Simulation summary

When ordered Ga0.25Al0.25In0.5As (P2/m, no. 10) is calculated with PET-MAD-S 1.6 (machine-learned potential) (remark: doubtful: the cell and its end members may not have kept one structure), the energy of mixing from GaAl3As4 and GaIn3As4 in the P2/m structure is 11.49 meV/atom.